First-principles data

Y6Ag4AlGa in C2/m by HSE06 hybrid DFT → theoretical band-gap energy 0.00 eV
Ir5Ni in Cmmm by HSE06 hybrid DFT → theoretical band-gap energy 0.00 eV
potassium hexabromoplatinate(IV) (K2PtBr6) in P4/mnc, (001) biaxial strain, ε = +1.5% by DFT (PBEsol) → theoretical band-gap energy 1.26 eV
Rb2SrCdAs2 in P-4m2 by DFT-LDA → theoretical band-gap energy 0.31 eV
niobium diselenide (NbSe2) in P63mc, +1% axial strain in the [11-20] direction by r²SCAN+D3(BJ) → theoretical band-gap energy 0.00 eV [experiment: unstrained NbSe2 (2H, P63/mmc): band gap 0 eV (a metal, no gap)]
HfSnS4 in C2/m by sX-LDA → theoretical band-gap energy 0.65 eV
AgSc3As2Te2 in P-4m2 by DFT (PBEsol) → theoretical band-gap energy 0.44 eV
C6H4F4Br2N2 in P-1 by r²SCAN+rVV10 → theoretical band-gap energy 3.51 eV